First-principles data

Within WC, a neutral silver vacancy (site 2 of 5) in In₃Ag₅ (space group #156) (32-atom cell) is found to have a D(E) averaged from about 0.4 eV below to about 0.4 eV above EF of 0.334 states/eV per atom.
Rh₅Ru₄ (space group #139) was studied in AM05, where its D(E) averaged from about 0.4 eV below to about 0.4 eV above EF equals 1.024 states/eV per atom.
Within MACE-MPA-0 (machine-learned potential), Co₄Ti₅ZrSi₆ (space group #38) is found to have a Voigt–Reuss–Hill shear modulus of 86.30 GPa, a polycrystalline Young's modulus (Hill) of 221.8 GPa, an ω_max(Γ) of the simulation cell of 461.0 cm-1, a Zr₃Co₂Si₃–Ti₃Co₂Si₃ mixing energy (Cmcm endmembers as reference) of 6.382 meV/atom, a Hill-averaged Poisson ratio of 0.285 and an isotropic aggregate VP of 7.242 km/s.
Os₅CrV₆ (space group #71) was studied in GGA-PBEsol, where its D(E) averaged from about 0.4 eV below to about 0.4 eV above EF equals 1.017 states/eV per atom, its Voigt–Reuss–Hill shear modulus equals 138.7 GPa, its polycrystalline Young's modulus (Hill) equals 361.2 GPa, its ω_max(Γ) of the simulation cell equals 310.2 cm-1, its Hill-averaged Poisson ratio equals 0.303 and its isotropic aggregate VP equals 5.954 km/s.
Within rev-vdW-DF2, the (010) face of ZnZr₂Si (space group #38) (9.5 Å film) (remark: doubtful: it includes the strain energy of another functional's geometry) is found to have a surface formation energy of 2.27 J/m^2.
Within r²SCAN+D3(BJ)-ATM, YSi2 (space group P6/mmm) is found to have a D(E) averaged from about 0.4 eV below to about 0.4 eV above EF of 0.510 states/eV per atom.
Within r²SCAN, PtSrTeO₆ (space group #149) is found to have a volume per atom of 14.2 Å³ per atom.
The (101) face of NbSiSb (space group #129) (6.6 Å film) was studied in r²SCAN+SOC, where its workfunction equals 4.76 eV.
Within r²SCAN, the (110) face of GaCoTaLi (space group #216) (10.3 Å film) is found to have a nearest-neighbor distance averaged over all atoms of 2.462 Å, a slab thickness between the outermost nuclei of 10.92 Å and a minimum interatomic distance of 2.349 Å.
Within BLYP, Na₃K₃AsP₂H₃ (space group #146) is found to have a volume per atom of 25.4 Å³ per atom.
Mo3GaB3 (space group Imm2) was studied in r²SCAN, where its enthalpy of formation equals -0.28 eV per atom.
Sulfur replacing oxygen (next to 2 Nb and 1 V) in NbVO₄ (space group #13) (1 in 16) was studied in HSE, where its computed largest energy gap near the Fermi level equals 2.446 eV, its computed ε(lowest unoccupied) − ε(highest occupied) equals 2.446 eV, its cell spin magnetic moment equals 8 μ_B and its largest on-site spin moment equals 1.705 μ_B.
Within r²SCAN+D4, antimony replacing selenium in ordered Cd₀.₅Zn₀.₅Se (space group #122) (1 in 16) (remark: doubtful) is found to have a cell spin magnetic moment of 0.333 μ_B and a largest on-site spin moment of 0.091 μ_B.
Within r²SCAN+rVV10, a neutral sulfur vacancy in Ga₂SSe₂ (space group #9) (30-atom cell, from the pure elements) (remark: doubtful: it includes the strain energy of another functional's geometry) is found to have a formation energy of 2.01 eV.
Within PBEsol+DMFT, a two-dimensional crystal of Sn₂VS₄Se₂ (space group #12) (2 layers) is found to have a maximum PM-phase persistent d-shell moment of 1.065 μ_B, a largest instantaneous d-shell magnetic moment of 1.929 μ_B and a quasiparticle mass renormalisation of 2.015.
tetragonal AlPt₃ (space group #127) was studied in HSE, where its D(E) averaged from about 0.4 eV below to about 0.4 eV above EF equals 0.404 states/eV per atom.
NiO (space group #166) was studied in GGA-PBEsol, where its largest on-site spin moment equals 1.306 μ_B. Experimentally, it has an ordered moment of 2 μB (rhombohedral, for Ni, neutron diffraction).
Within PBEsol+D3, the (110) face of AuSrP (space group #198) (9.3 Å film) is found to have a VBM depth below vacuum of 2.12 eV.
Within GGA-PBEsol, TiRbSe₂ (space group #15) is found to have a magnetization M of 0.25 μB/atom.
Within GGA-PBEsol, the (110) face of Gd₂Ge₂O₇ (space group #12) (11.1 Å film) is found to have a VBM depth below vacuum of 6.21 eV.
Within GGA-PBEsol, Nb₂O₃ (space group #15) is found to have a D(E) averaged from about 0.2 eV below to about 0.2 eV above EF of 0.283 states/eV per atom.
The (101) face of CuSr₂ (space group #140) (7.7 Å film) was studied in rev-vdW-DF2, where its D(E) averaged from about 0.2 eV below to about 0.2 eV above EF equals 0.687 states/eV per atom.
Within r²SCAN, a neutral tellurium vacancy (site 3 of 4) in a sheet of ReTe₂ (36-atom cell) is found to have a conduction band minimum below the vacuum level of 3.86 eV.
A neutral gold-on-zinc antisite in ZnAuPd₂ (space group #123) (32-atom cell) was studied in HSE, where its D(E) averaged from about 0.4 eV below to about 0.4 eV above EF equals 0.196 states/eV per atom.
TaNbN (space group P-3m1) was studied in r²SCAN, where its lattice parameter a equals 3.098 Å, its lattice parameter c equals 9.749 Å, its mass density equals 11.80 g/cm^3, its nearest-neighbor distance averaged over all atoms equals 2.173 Å and its minimum interatomic distance equals 2.173 Å.
Within HSE, GaInCuAgSe₄ (space group #82) is found to have a computed largest energy gap near the Fermi level of 1.004 eV and a computed ε(lowest unoccupied) − ε(highest occupied) of 1.004 eV.
Within r²SCAN, a neutral yttrium-on-indium antisite (12-fold site) in In₅FeY (space group #123) (28-atom cell) is found to have a D(E) averaged from about 0.4 eV below to about 0.4 eV above EF of 0.426 states/eV per atom, a cell spin magnetic moment of 0.000 μ_B and a largest on-site spin moment of 2.665 μ_B.
Within SOGGA11, As substituting for Ge (10-fold site) in HfTi3Ge2Si6 (space group C2) (1 in 6) (remark: doubtful: it includes the strain energy of another functional's geometry) is found to have a ΔE_sub of -0.45 eV.
Within r²SCAN, Hg substituting for Cu in Cu2MnGeS4 (space group I-42m) (1 in 8) is found to have a lattice parameter a of 5.430 Å, a lattice parameter c of 10.59 Å, an avg. dopant–NN distance (4 neighbors) of 2.527 Å and a change in cell volume per atom of 2.793 %.
Ti₂MgO₄ (space group #227) was studied in DFT-LDA, where its D(E) averaged from about 0.4 eV below to about 0.4 eV above EF equals 0.582 states/eV per atom.
A neutral Fe-on-S antisite in RbFeS2O8 (space group P-3) (36-atom cell) was studied in GGA-PBEsol (remark: not the ground state), where its computed ε(lowest unoccupied) − ε(highest occupied) equals 0.246 eV.
Within r²SCAN, Heusler GaRu₂Mn (remark: not the ground state) is found to have a D(E) averaged from about 0.4 eV below to about 0.4 eV above EF of 0.496 states/eV per atom, a spin polarization near the Fermi level of 63.24 % and a largest on-site spin moment of 3.057 μ_B.